Computed values

Task: estimate the PBEsol result for InNi4Zr [F-43m].
Answer: electronic density of states near the Fermi level (within about 0.4 eV) 0.832 states/eV per atom

Q: What does HSE06 give for Zn3Cd5SeTe7 [Pmm2] (remark: doubtful)?
A: The k (589 nm) is 0.170, the 193 nm refractive index is 1.947 and the k (193 nm) is 1.976.